Computed values

## orthorhombic Hf0.5Zr0.5O2(100) on amorphous SiO2, Zr atom (bonded to 2 H at 1.89 to 1.91 Å and 6 O at 2.06 to 2.42 Å; bonded to the added H; 1.5 Å into the orthorhombic Hf0.5Zr0.5O2 from the interface) at an O vacancy with added 2 H (charge 0; 0.9 Å into the orthorhombic Hf0.5Zr0.5O2 from the interface) in a stack
HSE06 results
remark: one small model of the interface; the alloy is an ordered stand-in
ground-state Zr partial charge from intrinsic atomic orbitals: 1.44 e